First-principles data

With DFT-PBEsol, we obtain for interstitial B at the coincidence interface of NiAl(110) with Si-terminated 3C-SiC(111) (one solute atom per 1.16 nm², matched at 10:14 surface cells, rotated by 10.9°, SiC strained by 1.4% and -0.6%) (remark: not checked against measurements; an idealized interface, with no sites tried inside the SiC) a segregation energy from an interstitial site in bulk NiAl (negative if bound) (most stable site) of -2.88 eV.